compound & space group & system & method & remark & result \\
\hline
InGaZnO4 (IGZO) & P2/m, No. 10 & complex of a nitrogen dopant on an oxygen site and a silicon dopant on a gallium site, Ga and Zn ordered in rows, charge +1, spin 1/2, on the O site with 2 Ga and 2 Zn at a mean 2.03 Å, about C1 symmetry, nucleus: Si with 3 O at 1.64 to 1.69 Å and 1 N at 1.76 Å, part of the defect, 1.76 Å from the atom with the most spin & r2SCAN on HSE06 geometries & the isotropic part lacks core polarization & ²⁹Si Fermi contact term 35.2 MHz; axial spin-dipolar term b of the ²⁹Si A-tensor (A∥ = a_iso + 2b) -0.38 MHz \\
hydroxylated (001) surface of monoclinic HfO2 with 7.6 bridging OH groups per nm² & - & band of the O-H stretch of hydrogen-bonded OH bonded to two Hf (the higher in wavenumber of 2 such; one mode per cell) at the reacting site after the step O-H* + SiMe3(NMe2) → O-SiMe3* + HNMe2, cell area 1.1 nm² & DFT (PBEsol) & the product may have lower forms & average length of the stretching bonds 1.007 Å \\
the gas-phase protolysis Rh(CH2CHCH2)3 + CH3OH → Rh(CH2CHCH2)2(CH3O) + CH3CHCH2 & - & - & PW6B95-D3(BJ)//ωB97X-D3(BJ) & the same calculation in ωB97M-V missed its lab check on activation energies; the saddle lies below the separated products & ΔH‡(298 K) relative to separated reactants on the singlet surface 52.1 kJ mol⁻¹ \\
low-cristobalite SiO2(101) (single-silanol coverage: 4.9 nm⁻²) & - & band of the O-H stretch of hydrogen-bonded OH bonded to Si (one mode per cell) at the reacting site after the step O-H* + Ru(EtCp)(dmpd) → O-Ru(EtCp)* + Hdmpd (dmpd = 2,4-dimethylpentadienyl), cell area 1.6 nm² & r2SCAN+rVV10 & such values missed their lab check in r2SCAN+rVV10; the product may have lower forms & harmonic vibrational frequency 3506 1/cm; harmonic wavenumber ν̃ of the deuterated analogue (D instead of H) 2556 1/cm \\
V_O + F near the interface of a-HfO2 on a-InGaZn4O7 & - & 0.1 Å from interface 2 on the amorphous InGaZn4O7 side & r2SCAN meta-GGA & one site in one model; a lower structure may be missing; not checked against measurements & binding energy relative to interstitial F 4.1 Å into amorphous HfO2, bound positive, Fermi level at the amorphous InGaZn4O7 valence band edge 0.03 eV; binding energy relative to interstitial F 4.1 Å into amorphous HfO2, bound positive, midgap Fermi level of amorphous InGaZn4O7 1.21 eV; energy to release F to an interstitial site 4.1 Å into amorphous HfO2, Fermi level at the CBM of amorphous InGaZn4O7 1.21 eV \\
decomposition of adsorbed CHCHCC to adsorbed C2H2 and adsorbed C2 on the Mo(110) surface & - & - & rev-vdW-DF2 & not checked against measurements & reaction energy with each species adsorbed separately -1.10 eV \\
amorphous In-Ga-Zn oxide (In:Ga:Zn = 1:3:2) & - & O atom (neighbours Ga at 1.89 Å (which has 4 O), Ga at 2.08 Å (5 O), Zn at 2.09 Å (4 O), Zn at 2.12 Å (5 O)), defect-free, quenched sample 3, 1 eV broadening, energy scale calibrated to ZnO's measured peak & r2SCAN with a full core hole & such values missed their lab check; a learned potential made the glass & O K-edge absorption onset at a cross section of 0.25 Mb 532.39 eV; O K-edge XAS centroid (528–548 eV) 538.38 eV; energy of the 1st of 3 peaks in the oxygen K-edge X-ray absorption spectrum 534.9 eV; O K-edge NEXAFS peak energy (2nd peak out of 3) 536.4 eV; oxygen K-edge NEXAFS peak position (3rd peak out of 3) 541.9 eV \\
dipolar dissociation (DD) channel e⁻ + ZrCl(OH)2 → [OH]⁻ + [ZrCl(OH)]⁺ + e⁻ (gas phase) & - & - & r2SCAN-D4//ωB97X-D3(BJ) & not checked against measurements & thermochemical threshold at 0 K 10.64 eV \\
W(CO)6 adsorbed on silicon (100)-(2×1) terminated with one Cl per dimer atom & - & undissociated, 0.85 molecules/nm² & r2SCAN+rVV10 & not checked against measurements & adsorption energy, negative when adsorption is favourable -0.34 eV \\
hydroxylated α-Al2O3(0001) termination with 15.3 μ-OH/nm² & - & surface Al atom (bonded to 5 O, and to F of the adsorbate; 1.3 Å below the adsorbate-free surface's top heavy atom) beside reacted PF5 (split into F4HOP (with OH from the slab, with no bond to the surface) and F (on Al)), at a coverage of 0.73/nm² & r2SCAN ΔSCF on r2SCAN+rVV10 geometries & its lab check passed, but had no case like this; its calibration, in a metal, may not carry over; other products may be lower & Al 2p3/2 core-level binding energy (CLBE, from the surface's pre-adsorption vacuum level, aligned to one measured peak) 78.05 eV \\
Hf0.5Zr0.5O2:(Y,Ta) in the polar Pca2₁ phase, on 3.12% and 3.12% of cation sites respectively & - & stress-free, single Hf15Zr15YTaO64 special quasirandom structure, collective polarization reversal through the Pbcm intermediate with oxygen crossing the cation planes & DFT-LDA & not checked against measurements & ferroelectric switching barrier 145.4 meV per formula unit; E_reversed − E_initial (dopants fixed in place) 0.4 meV per formula unit; P_sp (half the switching charge along c) 66.8 μC/cm² \\
adsorbate-free Ru(0001) & - & surface Ru atom (bonded to 9 Ru, and to Cl of the adsorbate; level with the adsorbate-free surface's top heavy atom; one of 3 alike) beside reacted AlCl3 (split into AlCl2 (on Ru) and Cl (on Ru)), at a coverage of 0.99/nm² & RPBE ΔSCF on r2SCAN+rVV10 geometries & its lab check passed, but had no case like this; other products may be lower & E_B(Ru 3d5/2) (E_F = 0, calibrated to one experimental line) 279.75 eV; Ru 3d5/2 chemical shift referenced to the substrate's own Ru 3d5/2 line -0.25 eV \\
interstitial O at the Σ7 (321)[-111] symmetric tilt grain boundary in bcc W & - & 0 K tensile test normal to the GB at fixed cross section, one O solute per 0.38 nm² of GB, bicrystal model with 60 sites, 5.5 Å smallest width and 13 Å GB spacing, elongation relative to the clean bicrystal, tension positive & DFT (PBEsol) & not fully relaxed & axial stress at an applied strain of 12% 17.7 GPa \\
N_O defect at the (11-20) 180° domain wall in R3c LiNbO3 & - & Y-wall, charge state -1, defect site (0.625, 0.875, 0.25) in rhombohedral coordinates of the non-polar reference structure, 82 Å² wall area per defect & LDA on r2SCAN+rVV10 geometries & not checked against measurements; uncorrected for its images' field, which can attract the wall & activation energy for the domain wall to step through the defect (easier direction) 0.140 eV; E_a for the wall step through the defect, harder direction 0.216 eV; overall energy barrier for the domain wall to pass the defect, easier direction 0.195 eV; E_a for domain-wall motion past the defect (overall, hard direction) 0.224 eV \\
gaseous Ru(allyl)(CO)2⁺ & - & singlet, cation of: (allyl)dicarbonylruthenium & ωB97X-D3(BJ) & - & Hirshfeld atomic charge of Ru 0.53 e; Hirshfeld charge on the C3H5 (allyl) ligand 0.25 e; lowest CO ligand charge (Hirshfeld) 0.10 e; most positive stockholder (Hirshfeld) charge on a single carbon monoxide ligand 0.12 e \\
gaseous PdCp(OH)⁺ & - & doublet, cation of: (cyclopentadienyl)(hydroxo)palladium & ωB97X-D3(BJ) & - & ZPE 2.651 eV \\
Ni_5/AlN(10-10) (clean surface) & - & most stable flat-lying geometry & r2SCAN+rVV10 & - & d_min(Ni-Ni) in the cluster 2.24 Å; nearest-neighbour distance to surface N 1.87 Å; cluster charge by Bader (QTAIM) partitioning -0.69 e; cluster net spin magnetic moment from Hirshfeld analysis 4.2 μB; adhesion energy relative to the free cluster frozen in its supported geometry (positive = bound) 10.96 eV \\
amorphous Si3N4 with 4.3 NH2 and 4.3 NH per nm², carrying the product of N-H* + Ru(EtCp)2 → N-Ru(EtCp)* + EtCpH & - & reaction Ru(EtCp)* + H2 → RuH* + EtCpH, 1.16 nm² supercell & ωB97M-V//r2SCAN+rVV10 & not checked against measurements; a structure isn't fully relaxed; its edge-sharing tetrahedra may be unusually reactive; one patch of a glass that a learned potential made; the precursor's own reaction is doubtful; the slab has a lower form & final-state energy with products adsorbed, relative to reactants at infinite separation 0.82 eV; byproduct desorption energy, E_des 2.33 eV \\
Zn-Zr co-doped wurtzite AlN with 16.7% Zn and 16.7% Zr on the cation sites & - & (0001) film, -1% epitaxial strain, one Al32Zn8Zr8N48 SQS supercell, single-domain state & r2SCAN meta-GGA & not checked against measurements & C11 322 GPa; C12 149 GPa; C13 123 GPa; C33 289 GPa; C44 88 GPa \\
solution-phase reaction HOCl + GeH2(GeH3)2 → HCl + GeH(OH)(GeH3)2 (solvent: water) & - & un-ionized molecules at 1 M in pure water, without explicit solvation & LC-ωPBE-D3(BJ)/SMD//B3LYP-D4 & checked against only a few measurements & Gibbs free energy change for the reaction at 25 °C -270.6 kJ mol⁻¹ \\
surface reaction hfac(ads) + HCOOH(ads) → Hhfac(ads) + HCOO(ads) on Ir(211) & - & Hhfac: hexafluoroacetylacetone (enol), hfac: hexafluoroacetylacetonate & rev-vdW-DF2 & not checked against measurements & reaction energy with each species adsorbed separately -0.79 eV \\